{"compound": "Ti₃InAl₂", "space_group": "P4/mmm, No. 123", "system": "Mo at the Ti position (next to 8 Al and 4 Ti), 1 out of 12", "method": "r²SCAN", "unit cell dimension a [Å]": 2.874, "c lattice constant [Å]": 12.25, "⟨d⟩ from the doped site to its 12 NNs [Å]": 2.821, "change in average atomic volume [%]": -0.795}
{"compound": "HfTiSe₃Te", "space_group": "P2₁/m, No. 11", "system": "neutral native Se interstitial, 24 atoms per supercell", "method": "rVV10", "density of states within about 0.4 eV of the Fermi energy [states/eV per atom]": 0.353}
{"compound": "Pd₈AuSn₂ (001) surface", "space_group": "Immm, No. 71", "system": "t_film = 6.0 Å", "method": "SG4", "E_vac − EF [eV]": 4.82}
{"compound": "Fe₂CoAl (110) surface", "space_group": "F4̄3m, No. 216", "system": "t_film = 4.0 Å", "method": "GGA-PBEsol", "average nearest-neighbor distance ⟨dNN⟩ [Å]": 2.347, "vertical distance between the film's topmost and bottommost nuclei [Å]": 2.428, "closest atom–atom distance [Å]": 2.288}
{"compound": "Co₄SnSb₁₂", "space_group": "Im3̄, No. 204", "system": "Fe at the Co position, 1 out of 8", "method": "HSE", "density of states within about 0.4 eV of the Fermi energy [states/eV per atom]": 0.227}
{"compound": "Y₂ScAlO₆ (112̄0) surface", "space_group": "R3̄, No. 148", "system": "t_film = 5.5 Å", "method": "r²SCAN", "electron affinity (EA) [eV]": 2.13}
{"compound": "Na₂GeSe₃", "space_group": "P2₁/c, No. 14", "system": "P at the Se position (site 2 of 3), 1 out of 12", "method": "r2SCAN+D3(BJ)", "total spin moment per cell [Bohr magnetons]": 1, "maximum atom-resolved spin moment [Bohr magnetons]": 0.419}
{"compound": "Ag₃In₄Sn", "space_group": "P3m1, No. 156", "system": "Pb at the In position (next to 3 Ag and 9 In), 1 out of 16", "method": "DFT-LDA", "remark": "doubtful", "density of states within about 0.4 eV of the Fermi energy [states/eV per atom]": 0.380}
{"compound": "CaPt2GeSi", "space_group": "P4/nmm", "system": "(100) surface, 6.4 Å film", "method": "vdW-DF3-opt2", "density of states within about 0.2 eV of the Fermi energy [states/eV per atom]": 0.575}
{"compound": "MgGa₂S₂Te₂", "space_group": "P1, No. 1", "method": "GLLB-SC", "electron band mass [mₑ]": 0.26}
{"compound": "Si₃Te₄", "space_group": "C2/m, No. 12", "method": "SevenNet-l3i5 (machine-learned potential)", "modulus of rigidity (Hill average) [GPa]": 15.71, "Young's modulus E in the Hill approximation [GPa]": 38.52, "maximum phonon frequency at Γ (simulation cell) [cm-1]": 274.2, "Poisson's ratio (Voigt–Reuss–Hill average)": 0.226, "polycrystalline longitudinal elastic wave velocity vl [km s⁻¹]": 2.918, "transverse wave speed cT in a polycrystalline solid [km s⁻¹]": 1.737}
{"compound": "Pb₄Cd₂Te₅Se", "space_group": "C2/m, No. 12", "method": "PET-MAD-S 1.6 (machine-learned potential)", "modulus of rigidity (Hill average) [GPa]": 18.39, "Young's modulus E in the Hill approximation [GPa]": 48.02, "maximum phonon frequency at Γ (simulation cell) [cm-1]": 125.1, "Poisson's ratio (Voigt–Reuss–Hill average)": 0.305, "polycrystalline longitudinal elastic wave velocity vl [km s⁻¹]": 2.927, "transverse wave speed cT in a polycrystalline solid [km s⁻¹]": 1.549}
{"compound": "wolframite-type InVO4", "space_group": "P2/c", "system": "As substituting for O (2-fold site), 1 in 16", "method": "r²SCAN", "substitution energy E_sub [eV]": 4.42}
{"compound": "Pt₂SnSi₂", "space_group": "P6₃/mmc, No. 194", "system": "Ga at the Sn position, 1 out of 8", "method": "r²SCAN", "unit cell dimension a [Å]": 4.042, "c lattice constant [Å]": 12.34, "⟨d⟩ from the doped site to its 6 NNs [Å]": 2.726, "change in average atomic volume [%]": -0.864}
{"compound": "Ta5VCN5", "space_group": "P3m1", "method": "r2SCAN+rVV10", "density of states within about 0.4 eV of the Fermi energy [states/eV per atom]": 0.281}
{"compound": "NaLuRuH₆", "space_group": "F4̄3m, No. 216", "method": "r2SCANh", "theoretical largest eigenvalue gap in the neighborhood of the Fermi level [eV]": 3.806, "theoretical gap between the highest occupied and lowest unoccupied levels [eV]": 3.806}
{"compound": "Mn₄N", "space_group": "Pm3̄m, No. 221", "system": "Bi at the Mn position (12-fold site), with 12.5% bismuth", "method": "rev-vdW-DF2", "remark": "doubtful", "density of states within about 0.4 eV of the Fermi energy [states/eV per atom]": 0.874, "spin polarization P close to the Fermi level [%]": 25.50, "total spin moment per cell [Bohr magnetons]": 0.217, "maximum atom-resolved spin moment [Bohr magnetons]": 3.252}
{"compound": "Y₂Rh₃PdIn₂", "space_group": "P3m1, No. 156", "system": "neutral native Pd interstitial, 32-atom simulation cell, with respect to the elemental phases", "method": "r²SCAN", "defect formation enthalpy ΔHf [eV]": -0.75}
{"compound": "NbW2S3Te3", "space_group": "Cm", "system": "sheet, 1 layer", "method": "HSE", "remark": "doubtful", "E_vac − EF [eV]": 5.04}
{"compound": "Rb4K2Fe2O5", "space_group": "Cm", "system": "neutral O vacancy (site 2 of 3), 26-atom cell", "method": "SOGGA", "total spin moment per cell [Bohr magnetons]": 1.999, "maximum atom-resolved spin moment [Bohr magnetons]": 3.244}
{"compound": "CaRh₂P₂", "space_group": "I4/mmm, No. 139", "method": "PBEsol+SOC", "density of states within about 0.4 eV of the Fermi energy [states/eV per atom]": 0.530}
{"compound": "Ba2Sc2O5", "space_group": "Ima2", "system": "neutral O vacancy (6-fold site), 36-atom cell, from the pure elements", "method": "HSE", "remark": "doubtful: it includes the strain energy of another functional's geometry", "defect formation enthalpy ΔHf [eV]": 6.64}
{"compound": "MgMn₂F₆ (0001) surface", "space_group": "R3̄, No. 148", "system": "t_film = 10.1 Å", "method": "LDA+U", "maximum atom-resolved spin moment [Bohr magnetons]": 4.558}
{"compound": "ordered Hf₀.₅Ti₀.₅N", "space_group": "Pmmn, No. 59", "method": "GGA-PBEsol", "volume [Å3/atom]": 10.4}
{"compound": "Mn₂ZnGa₉", "space_group": "P1, No. 1", "system": "intermediate pair", "method": "HSE", "remark": "doubtful: it includes the strain energy of another functional's geometry", "E_int of the pair (< 0 for attraction) [eV]": 0.001}
{"compound": "SrAu₂Ag₂", "space_group": "I4/mmm, No. 139", "method": "r2SCAN+SOC", "density of states within about 0.4 eV of the Fermi energy [states/eV per atom]": 0.326}
{"compound": "TaMo₃ReS₁₀", "system": "In at the Mo position (site 3 of 3) in a sheet, 1 out of 6", "method": "HSE", "remark": "doubtful", "E_vac − EF [eV]": 5.37}
{"compound": "MgY2ScC", "space_group": "P4/mmm", "method": "r2SCAN+D3(BJ)", "density of states within about 0.4 eV of the Fermi energy [states/eV per atom]": 0.831}
{"compound": "Cs₂PtF₆ (112̄0) surface", "space_group": "P3̄m1, No. 164", "system": "t_film = 9.3 Å", "method": "GGA-PBEsol", "ionization potential (IP) [eV]": 6.10}
{"compound": "NaBaAgSnS₄", "space_group": "I4̄, No. 82", "system": "As at the S position, with 25% arsenic", "method": "r²SCAN", "unit cell dimension a [Å]": 7.170, "c lattice constant [Å]": 8.092, "⟨d⟩ from the doped site to its 3 NNs [Å]": 2.706, "change in average atomic volume [%]": 0.461}
{"compound": "MgSc2Zn", "space_group": "P4mm", "system": "(110) surface, 6.6 Å film", "method": "r2SCAN-L", "remark": "doubtful: it includes the strain energy of another functional's geometry", "surface energy [J m-2]": 1.06}
{"compound": "Nb₂W₂Mo", "space_group": "Fmm2, No. 42", "method": "AM05", "density of states within about 0.2 eV of the Fermi energy [states/eV per atom]": 0.546}